According to LDA, an α-In₂Se₃-type Ga₂Se₂Te monolayer ordered Se-Ga-Se-Ga-Te upward (reversed polarity, variable cell, referenced to the polar form with the fourfold metal below) (remark: not checked against measurements; rough, as the gap is nearly or fully closed; the gap closes away from the polar form, so it's sensitive to the k-mesh) has an energy relative to the polar form of 29.03 meV per 5-atom cell.
At the r2SCAN level, t-phase HfO₂ (space group P42/nmc) with 6.25 cation% Y and 3.12 cation% W (zero stress, one Hf₂₉Y₂WO₆₄ special quasirandom structure (SQS)) (remark: not checked against measurements; the tetragonal cell is distorted, and is tetragonal only on average) shows a mean optical permittivity of 4.72.
According to LAK on r2SCAN geometries, a Ga atom (bonded to 5 O; 3.88 Å from the defect) at interstitial H (charge -1; as H on metal; nearest metals Ga at 1.6 Å, Ga at 1.6 Å, Ga at 2.9 Å, Ga at 3.0 Å and Ga at 3.3 Å) in a-GaZnO (Ga:Zn = 5:1) (remark: such values missed their lab check; a learned potential made the glass; usually not the lowest form at this charge) has a quadrupole coupling C_Q of ⁷¹Ga of -15.4 MHz.
According to G0W0@ωB97X-D3(BJ)//ωB97X-D3(BJ), gaseous InMe3(PMe3) (name: trimethyl(trimethylphosphine)indium) (remark: not checked against measurements) has a binding energy of occupied level 8 (counted from the highest, with levels of like energy grouped) of 15.6 eV, a binding energy of occupied level 9 (counted from the highest, with levels of like energy grouped) of 15.9 eV, a binding energy of occupied level 10 (counted from the highest, with levels of like energy grouped) of 18.4 eV, a binding energy of occupied level 11 (counted from the highest, with levels of like energy grouped) of 20.5 eV, a binding energy of occupied level 12 (counted from the highest, with levels of like energy grouped) of 20.9 eV and a binding energy of occupied level 13 (counted from the highest, with levels of like energy grouped) of 22.3 eV.
At the r2SCAN-D4/SMD//B3LYP-D4 level, the aqueous cleavage of the Al-N bond of AlCl2(H2O)-NHAl(OH)2(H2O) (a cluster model of AlN) by HF with H3O⁺ (3 further explicit waters, etchant at 1 mol/L, its parts already together, a path on which the metal first binds the new group) (remark: this method missed its lab check; the change with temperature is unreliable; the metal has fewer neighbors than in many solids, so may react far more easily than its film; the metal may hold too few waters; ωB97M-V's barriers on metals are below measured ones; forms with a further bridge, which can be much lower, were left out) shows a log10 of the Eyring rate per bond in s⁻¹ (80 °C, 1 mol/L of preassociated etchant) of 4.5.
At the binary-encounter-Bethe (BEB) theory on G0W0 levels//ωB97X-D3(BJ) level, gaseous Zr(MeCp)(OMe) (name: methoxo(methylcyclopentadienyl)zirconium) (remark: not checked against measurements) shows an electron-impact ionization rate coefficient (Maxwellian electrons, kT = 2 eV) of 3.1e-15 m³/s, an electron-impact ionization rate coefficient (Maxwellian electrons, kT = 3 eV) of 1.4e-14 m³/s, an electron-impact ionization rate coefficient (Maxwellian electrons, kT = 5 eV) of 5.7e-14 m³/s and an electron-impact ionization rate coefficient (Maxwellian electrons, kT = 10 eV) of 2.2e-13 m³/s.
At the HSE06 on r2SCAN geometries level, an In atom (neighbours O at 2.07, 2.15, 2.19, 2.19, 2.20 and 2.48 Å; nearest metal Zn at 2.91 Å; 5.59 Å from the defect) at an O vacancy with one H 2.7 Å away (charge 0; as H on metal; the missing O was bonded to 2 In and 2 Zn; the metals nearest to the vacant site are In at 2.0 Å, Zn at 2.0 Å, In at 2.2 Å, Zn at 2.7 Å and Ga at 3.6 Å) in a-In–Ga–Zn–O with cation ratio In:Ga:Zn = 5:1:6 (remark: not checked against measurements; a learned potential made the glass; this method's Ga and In couplings were 30 to 70% too small in two measured radicals; the isotropic part lacks core polarization; this form is never the stable one in HSE06) shows an isotropic ¹¹⁵In hyperfine coupling of 43.7 MHz, a principal ¹¹⁵In hyperfine value (smallest in size) of 40.6 MHz, a principal ¹¹⁵In hyperfine value (middle in size) of 40.9 MHz and a principal ¹¹⁵In hyperfine value (largest in size) of 49.7 MHz.
According to r2SCAN, an In atom (bonded to 5 O; to 6 O without the defect; 3.58 Å from the defect) at an O vacancy (charge 0; the missing O was bonded to 2 In and 1 Ga; nearest metals In at 1.7 Å, In at 1.9 Å, Ga at 2.0 Å, In at 3.6 Å and In at 3.8 Å) in a-InGaO (In:Ga = 2:1) (remark: such values missed their lab check, which had only other elements; a learned potential made the glass) has a quadrupole coupling C_Q of ¹¹⁵In of 363 MHz and a field-gradient asymmetry η of 0.08.
According to harmonic transition-state theory on RPBE//rev-vdW-DF2, the reaction Ru(C6H6)(tmm)* → Ru(C6H6)* + tmm* on Ru(0001) precovered with 7.5 CO per nm² (1.59 nm² cell, tmm: trimethylenemethane) (remark: the path may rise further; only an estimate, as no saddle converged; may be too fast, as any rise to the separated fragments isn't counted) has a log10 of the reaction probability per collision from the gas (300 °C, if the layer doesn't block it) of -61.1.
According to rev-vdW-DF2, CH3 adsorbed on Rh(211) precovered with 1.7 (MeCp) per nm² (1.78 nm² cell) (remark: the layer has a lower arrangement that the search missed) has a shortest bond from adsorbate C to surface Rh of 2.11 Å, a shortest bond from adsorbate H to surface Rh of 1.92 Å and a longest C-H bond length within the adsorbate of 1.16 Å.
At the DD-PBE0 on HSE06 geometries level, a vanadium-on-Al substitution in α-Al₂O₃ (charge +1, spin 1/2, about C1 symmetry, nucleus: Al with 6 O at 1.84 to 1.98 Å, 3.55 Å from the atom with the most spin) shows a quadrupole coupling eQVzz/h of ²⁷Al of 2.54 MHz and a net spin on the atom (in its Voronoi cell) of 0.003 electrons.
According to transition-state theory with Eckart tunneling on ωB97M-V//ωB97X-D3(BJ), the gas-phase protolysis NbF4I + HI → NbF3I2 + HF (remark: this method missed its lab check on rates) has a log10 of the rate constant in cm³ molecule⁻¹ s⁻¹ (100 °C, high-pressure limit) of -20.3, a log10 of the rate constant in cm³ molecule⁻¹ s⁻¹ (200 °C, high-pressure limit) of -18.9, a log10 of the rate constant in cm³ molecule⁻¹ s⁻¹ (300 °C, high-pressure limit) of -18.0 and a log10 of the rate constant in cm³ molecule⁻¹ s⁻¹ (400 °C, high-pressure limit) of -17.3.
According to transition-state theory on rev-vdW-DF2//r2SCAN+rVV10, the reaction N-H* + AlBr3 → N-AlBr2* + HBr (first ligand exchange) on β-Si3N4(0001) with 6.0 NH2 and 6.0 NH per nm² (1.50 nm² cell) (remark: r2SCAN+rVV10 missed its lab check on barriers; a higher saddle may lie on the way; the products lie above the transition state; the saddle may be that of another motion) has a log10 of the rate constant of crossing the barrier in s⁻¹ (from the adsorbed state, 100 °C) of -3.3, a log10 of the rate constant of crossing the barrier in s⁻¹ (from the adsorbed state, 200 °C) of 0.3, a log10 of the rate constant of crossing the barrier in s⁻¹ (from the adsorbed state, 300 °C) of 2.6 and a log10 of the rate constant of crossing the barrier in s⁻¹ (from the adsorbed state, 400 °C) of 4.3.
At the PBEsol at r2SCAN's lattice level, a complex of a Sn-on-Ga substitution and the F interstitial in GaN (charge 0, Cs symmetry, local vibrational mode: the 2nd highest of 6, mostly of atoms other than the defect's F) shows a harmonic wavenumber of 772 cm-1.
According to r2SCAN+rVV10, Ga(CH3)3* on clean NiO(100) (not dissociated, surface concentration 0.73E14 cm-2) (remark: not checked against measurements; no Hubbard U) has an adsorption energy (negative if bound) of -1.64 eV.
At the PBEsol (partly with r2SCAN force constants) + T-matrix level, Se on Si's site in diamond cubic Si (Fd-3m) (charge +1, 1 unpaired electron) (remark: not checked against measurements; leaves out scattering by the defect's spin or reorientation; from a small supercell, whose images affect the defect strongly) shows a lowest resonant phonon-scattering frequency (sharp or broad, from the scattering phase shifts) of 2.8 THz.
At the r2SCAN + transition-state theory level, H at an interstitial site in amorphous Sn-Zn oxide (Sn:Zn = 1:1 at. ratio) (N = 155 atoms, sample 5) (remark: a learned potential made the glass; not checked against measurements) shows a ratio of the proton's diffusivity to the deuteron's (at 100 °C) of 2.0, a ratio of the proton's diffusivity to the deuteron's (at 200 °C) of 1.8, a ratio of the proton's diffusivity to the deuteron's (at 300 °C) of 1.7 and a ratio of the proton's diffusivity to the deuteron's (at 400 °C) of 1.6.
At the r2SCAN level, a complex of a N-on-O substitution and a P-on-Ge substitution in alpha-quartz GeO₂ (charge 0, C1 symmetry, local vibrational mode: the 3rd highest of 7, shared by the defect's P and N, in a phonon gap) (remark: its lab check passed, but had no case like this) shows an isotope shift of the harmonic wavenumber (¹⁵N in place of ¹⁴N at the defect's N) of -8.3 cm-1.
At the PBEsol on HSE06 geometries level, Be on Al's site in wurtzite AlN (P63mc) (charge 0, spin 1/2, about C3v symmetry, nucleus: Al with 4 N at 1.88 to 1.91 Å, 3.75 Å from the atom with the most spin, mean of 6 alike) (remark: the isotropic part lacks core polarization) shows an isotropic ²⁷Al hyperfine coupling a of -1.37 MHz and an axial ²⁷Al hyperfine coupling b (A∥ = a + 2b) of 0.28 MHz.
At the HISS level, oxygen vacancy near the Al₂O₃/In₀.₅Ga₀.₅As(110) interface (2.5 Å into the amorphous Al2O3 from interface 2, the lower (110) face of In0.5Ga0.5As against Al2O3, at a site bonded to 3 Al) (remark: one site in one model; shallow levels aren't counted; includes a wider rearrangement of the stack; a lower structure may be missing) shows a stable charge with the Fermi level at the VBM of In0.5Ga0.5As of 2 e and a stable charge with the Fermi level at the CBM of In0.5Ga0.5As of 0.00 e.
At the HSE06-D3(BJ)//r2SCAN+rVV10 level, the reaction N-H* + ZrCp(NMe2)3 → N-Zr(C5H5)(NMe2)2* + HNMe2 (first ligand exchange) on low-cristobalite SiO₂(101) carrying 4.9 NH₂ per 100 Å² (in-plane supercell area of 1.63 nm²) (remark: the surface is metastable, as it has a lower form) shows a lowest unoccupied level of the slab (after the step, with any gaseous product gone, relative to vacuum) of -0.81 eV.
According to r2SCAN ΔSCF on r2SCAN+rVV10 geometries, a C atom (in C2H5N; bonded to 3 H and N) of the adsorbed product of the step NMe2* → MeN=CH2* + H* (earlier: NMe2 is adsorbed alone) on clean Ir(111) (surface coverage 0.98 nm⁻²) (remark: its lab check passed, but had no case like this; the product may have lower forms) has a core-level C 1s binding energy (from the Fermi level, calibrated to one measured line) of 284.91 eV.
At the r2SCAN+rVV10 level, a Se vacancy with added 2 H near the interface of amorphous Al2O3 on monolayer WSe2 (within 1L WSe₂, 1.6 Å away from interface no. 1) (remark: one site in one model; includes a wider rearrangement of the stack; the same calculation in HSE06 missed its lab check) shows a transition level above valence band of monolayer WSe2 (+2/+1) of 0.23 eV, a transition level above valence band of monolayer WSe2 (+1/0) of 0.80 eV, a transition level above valence band of monolayer WSe2 (0/-1) of 1.10 eV, a transition level above valence band of monolayer WSe2 (0/-2) of 1.09 eV and a transition level above valence band of monolayer WSe2 (-1/-2) of 1.09 eV.
At the optB88-vdW//rev-vdW-DF2 level, the reaction Al(C₂H₅)₂* + RuF₅* → Al(C₂H₅)₂F* + RuF₄* on the Al/Ru-terminated RuAl(110) surface (remark: this method puts whole depositions too far uphill) shows a reaction energy (each species adsorbed separately) of -1.65 eV.